First-principles data

- KRbC₂O₂ (Cmcm): WC (remark: doubtful: it includes the strain energy of another functional's geometry) mixing energy relative to KCO and RbCO in the I4/mmm structure 5.457 meV per atom
- KRb₃C₄O₄ (Amm2): DFT (PBEsol) (remark: doubtful: the cell and its end members may not have kept one structure) mixing energy relative to KCO and RbCO in the I4/mmm structure 4.184 meV per atom